First-principles data

V$_2$IrRh (Cmmm, orthorhombic) / PBEsol / calculated band gap 0.00 eV
CdHg3BeTe5 (R3m) / HSE06 / calculated band gap 0.53 eV
Hf$_2$SnS$_5$Se (P3m1, trigonal), +3% isotropic strain within the (0001) plane / r²SCANh / calculated band gap 1.65 eV
AuF$_2$ (Cmce, orthorhombic) / r²SCAN+D3(BJ) (remark: doubtful: a missing or small moment may come from starting with too little spin, or none) / calculated band gap 0.00 eV
C$_{10}$H$_5$ClF$_2$As$_2$OS (P-1, triclinic) / r²SCAN+D3(BJ) (remark: doubtful: this method may have relaxed the cell to another structure than the given one) / calculated band gap 2.11 eV
Ca$_2$OsBiO$_6$ (R-3, rhombohedral), -3% isotropic strain within the (0001) plane / mBJ / calculated band gap 1.51 eV
Tl$_2$PbBr$_4$ (C2/m, monoclinic), uniaxially strained by -3.6% along [100], zero transverse strain / PBEsol / calculated band gap 1.62 eV
FeSbTe (P2$_1$/c, monoclinic), uniaxially strained by +2.25% along [100], zero transverse strain / r2SCAN / calculated band gap 0.39 eV